Q: What does DFT (LDA) give for ZrIr2Zn (Fm-3m) (fixed ZrCu2Zn cell)?
A: The density of states within about 0.2 eV of the Fermi level is 0.097 states/eV per atom.

Task: estimate the DFT-HSE06 result for Ti2MoAu (Fm-3m).
Answer: density of states within about 0.2 eV of the Fermi level 0.768 states/eV per atom, mean Fermi velocity 3.638 10⁵ m/s, shear modulus (Hill average) 70.25 GPa, Young's modulus (Hill average) 187.2 GPa, elastic constant C11 280.2 GPa and elastic constant C12 138.7 GPa